DFT results

## Ca(C₄H₄O₆)(OH)(H₂O)₄⁻ (aq), distorted octahedral, singlet, ligand bound by 1 carboxyl O, protonated at alcohol O ×2; ligand, in any protonation state: L-tartrate
ωB97M-V/SMD//B3LYP-D4 with no outer waters results
Ca-O(carboxyl) bond order (Wiberg): 0.07
bond order between calcium and coordinated OH⁻ from Wiberg analysis: 0.11
smallest WBI between Ca and a coordinated water molecule: 0.05
highest WBI among the Ca–H2O bonds: 0.06

## Hf(NH2)Cp2 adsorbed on Hf/N-terminated HfN(100)
rev-vdW-DF2 results
remark: this method missed its lab check
E_f (vs. Hf(s), CH₄(g), NH₃(g), H₂(g)): 7.33 eV

## pristine Co(0001), band of the C-H stretch of CH bonded to two C (2 modes per cell) at the reacting site after the step aniline → NHPh* + H* (aniline dissociates at a bond to H), slab model with a cell area of 0.8 nm²
r2SCAN+rVV10 results
remark: the product may have lower forms
average length of the stretching bonds: 1.093 Å
bond-parallel Cartesian force constant k_∥ between the two bonded atoms: 30.5 eV/Å²

## monoclinic Ga₂O₃, O-site C paired with H at an interstitial site, O site in a shell of 3 Ga, mean radius 1.91 Å, charge states +1 and 0 with net moments of 0 μB and 1 μB respectively, the +1 state being metastable
HISS results
remark: a lower electronic state was found; one charge is never the lowest (negative U); one vibration describes it poorly; the host also self-traps holes; such barriers missed their lab check, and real ones can be far lower
classical barrier for hole capture at charge state 0 (configuration-coordinate diagram): 0.20 eV

## hydroxylated hexagonal La2O3(0001), with 10.0 OH per nm², reaction O-AlMe2* + H2O → O-AlMe(OH)* + CH4 (co-reactant's ligand exchange; following O-H* + AlMe3 → O-AlMe2* + CH4; the grafted Al is bonded to one O and one OH of the surface), 1.20 nm² cell
r2SCAN+rVV10 results
remark: not checked against measurements
adsorption energy of the reactant before it reacts (negative values mean binding): -1.06 eV
reaction energy ΔE, separated reactants → separated products: -1.73 eV
E_rxn at the most stable site found (separated products vs. separated reactants): -1.98 eV
energy of reaction from isolated reactants to adsorbed products, before any product desorbs: -1.90 eV
desorption energy of the volatile product: 0.17 eV

## cyclo[C(CH)CCHCHCH] adsorbed on Si-terminated PtSi(011) (axes b < a < c) precovered with 15.8 Si per nm², 1.58 nm² cell
rev-vdW-DF2 results
remark: the surface itself rearranges; the search may have missed a lower arrangement of the layer
closest C(ads)–Si(surf) contact: 1.82 Å
d_max(C-C) within the adsorbate: 1.50 Å

## H₃PO₄ cleavage of the Ti-N bond in Ti(NH₂)₃-NHTi(NH₂)₃, a cluster model of N-rich Ti nitride, in aqueous solution, 3 additional explicit water molecules, 1 M etchant, pathway in which the metal first binds the incoming group
ωB97M-V/SMD//B3LYP-D4 results
remark: this method missed its lab check; the metal has fewer neighbors than in many solids, so may react far more easily than its film; the metal may hold too few waters; ωB97M-V's barriers on metals are below measured ones; forms with a further bridge, which can be much lower, were left out
log10 of the per-bond transition state theory rate in s⁻¹ at 25 °C in 1 M etchant: 2.9

## the gas-phase insertion Ti(N(CH3)2)2Cl2 + SiF2 → Ti(N(CH3)2)2(SiClF2)Cl
ωB97X-D3(BJ) results
Ti–Cl interatomic distance for the bond that reacts in the first reactant: 2.23 Å
BO_Mayer(Ti–Cl) of the reacting bond in reactant 1: 1.03
first reactant's Hirshfeld charge on titanium: 0.45 e

## solid C6H14S2Te (SMILES CC(C)S[Te]SC(C)C), molecular crystal, space group P-1, Z = 2 in the primitive cell
rev-vdW-DF2 results
remark: this method missed its lab check on differences between like compounds; melting and decomposition are ignored; this functional's sublimation energies depend on the pseudopotentials
log₁₀(P_sat/Pa) at 25 °C: -2.3
log₁₀(P_sat/Pa) at 75 °C: 0.4
log₁₀(P_sat/Pa) at 125 °C: 2.3
log₁₀(P_sat/Pa) at 175 °C: 3.9
sublimation temperature at 1 Torr vapor pressure: 392 K

## wurtzite ZnO (space group P63mc), Pt on Zn's site, in its lowest form at each charge
DFT (r2SCAN) results
remark: the spin is unsure; not checked against measurements
ε(0/+) − E_v: 0.96 eV
pressure dependence of the (+1/0) level above E_V, d(E_T − E_V)/dP: -6 meV/GPa
rate of change with pressure of E_C − E_T for the (+1/0) level: 16 meV/GPa

## Ni2Al3 (space group P-3m1), free-standing 0.46 nm diameter [2-1-10] nanowire, 5 atoms per repeat, as Al3Ni2
DFT (r2SCAN) results
average relaxation-induced bond strain with respect to the ideal as-cut geometry: -2.4 %
largest center-to-center distance between atoms across the nanowire: 3.4 Å

## diamond cubic Si (space group Fd-3m), S on Si's site next to S on Si's site, charge +1, spin 1/2, about D3d symmetry, nucleus: Si with 4 Si at 2.35 to 2.37 Å, 3.8 Å from the atom with the most spin, mean of 12 alike
DD-PBE0 on HSE06 geometries results
remark: probably depends on the cell's size; sensitive to the k-mesh; the isotropic part lacks core polarization
²⁹Si isotropic hf coupling (A_xx + A_yy + A_zz)/3: -12.1 MHz
axial component b of the ²⁹Si hyperfine tensor (A∥ = a + 2b): -0.51 MHz